First-principles data

Calculations on Si on Al's site next to Zn on Al's site in α-Al2O3 (R-3c) (charge -1, spin 1/2, about C1 symmetry, nucleus: Zn with 6 O at 1.92 to 2.20 Å, part of the defect, 3.48 Å from the atom with the most spin) with PBEsol on HSE06 geometries (remark: this charge is never the stable one; the isotropic part lacks core polarization) yield an isotropic ⁶⁷Zn hyperfine coupling a of 15.8 MHz and an axial ⁶⁷Zn hyperfine coupling b (A∥ = a + 2b) of 0.29 MHz.